cadmium copper oxide Cd2Cu5O7 in R3m / vdW-DF-cx (remark: doubtful: it includes the strain energy of another functional's geometry) / formation enthalpy -0.64 eV atom⁻¹
lutetium palladium germanide Lu2Pd2Ge in Immm / OFR2 / formation enthalpy -0.84 eV atom⁻¹
CuHf4GeC2 in P-6m2 / PET-OMAD-S (machine-learned potential) / formation enthalpy -0.70 eV atom⁻¹
potassium indium oxide KInO2 in R3m / RPA@r2SCAN / formation enthalpy -1.82 eV atom⁻¹